* tetragonal Sr₃BiS₄ (space group I4/mmm), neutral missing S atom (v_S) (next to 1 Bi and 5 Sr), 32-atom simulation cell, with respect to the elemental phases: DFT-PBEsol (remark: doubtful) defect formation energy 2.8 eV
* CeC3O6H3 (space group R3m), neutral H interstitial, 26-atom cell, from the pure elements: MACE-MPA-0 (machine-learned potential) (remark: doubtful) defect formation energy 0.4 eV
* monoclinic Sc₄GeS₂ (space group P2₁/m), neutral missing Sc atom (v_Sc) (next to 2 Ge, 3 S and 1 Sc), 28-atom simulation cell, with respect to the elemental phases: r2SCAN+rVV10+SOC (remark: doubtful: it includes the strain energy of another functional's geometry) defect formation energy 2.2 eV
* TaMoReS₆, neutral Mo antisite on the S site (Mo_S) (next to 1 Re and 2 Ta) in a sheet, 27-atom simulation cell, with respect to the elemental phases: DFT (r2SCAN) defect formation energy 5.4 eV